Ca2PbO4 (Pbam, No. 55), (010)-oriented surface, 14.6 Å thin film by DFT (PBE) => calculated minimum direct energy gap 1.829 eV